First-principles data

Task: estimate the PET-OMat-S+D3(BJ) (machine-learned potential) result for TiSnSe4 in P3m1 (at 1.5 GPa).
Answer: average volume per atom 23 Å3/atom

Q: What does MACE-MPA-0 (machine-learned potential) give for trigonal Zn3SnO4 in P3m1?
A: The elastic constant C11 is 139.1 GPa, the elastic constant C12 is 74.84 GPa, the elastic constant C13 is 49.90 GPa, the elastic constant C33 is 152.2 GPa and the elastic constant C44 is -27.10 GPa.

Q: What does GGA-PBE give for LiNbO3-type zinc metatitanate (under uniaxial strain of +1.5% in the [1-100] direction, other dimensions fixed) (remark: doubtful)?
A: The electron effective mass m* is 2.12 mₑ.

Q: What does GGA-PBEsol give for tetragonal SnPbBa2O6 in P4/mmm (uniaxial [100] strain of +0.75%)?
A: The lattice constant c is 4.207 Å, the crystallographic density Dx is 7.702 g/cm3, the mean NN distance is 2.256 Å, the shortest bond length from O to its first coordination sphere is 2.060 Å, the longest O–X distance (X = first-shell neighbor) is 2.164 Å and the average Poisson strain is -0.179 %.

Q: What does GGA-PBEsol give for cubic Ir3CoTi4Sb4 in P-43m (remark: doubtful)?
A: The εs is 27.

Task: estimate the MACE-MPA-0 (machine-learned potential) result for Mn2CuNiIn8 in P422.
Answer: lowest zone-center optical phonon frequency (negative if imaginary) 41.27 cm⁻¹

Task: estimate the r²SCAN result for Mn5CuF12 in Cmmm.
Answer: net spin moment 0.2 μB per atom

Task: estimate the rVV10 result for GeIn3SbSe7 in P3m1 (-2.25% biaxial strain in the (0001) plane).
Answer: ΔE vs. the undeformed cell 8.364 meV per atom and mean biaxial stress (tension positive) -2.273 GPa

Q: What does GGA-PBE give for monoclinic MoNbGe2Si2 in Pm (-0.75% (001) biaxial strain)?
A: The average volume per atom is 16 Å3/atom.

Q: What does GGA-PBEsol give for MgAl2O4 spinel in Fd-3m?
A: The compression modulus is 192 GPa.
As measured, it has a bulk modulus of 195 GPa (spinel, 298 K).

Task: estimate the PET-OMat-S (machine-learned potential) result for orthorhombic HfGeSi2O8 in Pmmm.
Answer: compression modulus 224 GPa

Task: estimate the LDA result for orthorhombic ruthenium diphosphide (RuP2) in Pnnm (fixed RuAs2 cell).
Answer: compression modulus 92 GPa